Fe3Ni2 [P4/mmm], (105) surface
functional: r2SCAN meta-GGA
E_surf: 2.4 J m⁻²

Cu5Si(21-30) surface [P-62m]
functional: r2SCAN meta-GGA
E_surf: 1.5 J m⁻²

Ca3RhGa3(20-1) surface [C2/m]
functional: r2SCAN meta-GGA
E_surf: 0.6 J m⁻²

Ni8Si(211) surface [I4/mmm]
functional: r2SCAN meta-GGA
E_surf: 2.4 J m⁻²

LuCoO3 perovskite(201) surface [Pnma], no spin
functional: r2SCAN meta-GGA
remark: may be polar
E_surf: 2.0 J m⁻²

Ba3ZnAl4(100) surface [Pmmn]
functional: r2SCAN meta-GGA
E_surf: 0.6 J m⁻²

ordered HgSn0.5Si0.5As2(102) surface [I-4]
functional: r2SCAN meta-GGA
E_surf: 0.5 J m⁻²

SrAl2Sb2O7(11-20) surface [R32]
functional: r2SCAN+rVV10
E_surf: 0.9 J m⁻²

ordered Ga0.75Al0.25Sb(210) surface [P-43m]
functional: r2SCAN meta-GGA
E_surf: 0.7 J m⁻²

CoPt8(110) surface [I4/mmm]
functional: r2SCAN meta-GGA
E_surf: 2.0 J m⁻²

Ba2BiScO6(311) surface [Fm-3m]
functional: r2SCAN meta-GGA
remark: may be polar
E_surf: 1.1 J m⁻²

L21 Fe2TiSn(111) surface
functional: r2SCAN meta-GGA
E_surf: 1.9 J m⁻²